formula, case, method, remark, net spin moment (charge state -1) [μB], "length of the Si atom's shortest bond, to O (charge state -1) [Å]", intrinsic atomic orbital (IAO) charge of the Si atom (charge state -1) [e]
"dangling bond on Si bonded to two C and one O, near the interface between SiO2 and the underlying 3C-SiC(001)", 0.8 Å into the 3C-SiC from interface 1, HSE06, one site in one model, 0.00, 1.679, 0.77